r2SCAN+rVV10 run on bare (110) face of RuAl, surface Ru atom (bonded to 6 Al and 4 Ru, and to Hf of the adsorbate; 0.1 Å below the adsorbate-free surface's top heavy atom) beside reacted HfCl4 (split into Cl3Hf (on Al and Ru) and Cl (on Al and Ru)), adsorbed at an areal density of 1.00/nm² (remark: other products may be lower) finished: shortest Ru-Al bond distance = 2.56 angstrom, length of the longest ruthenium–aluminum bond = 2.61 angstrom, shortest Ru-Ru bond distance = 2.82 angstrom, longest Ru–Ru bond length = 3.08 angstrom, d(Ru–Hf_ads) = 2.51 angstrom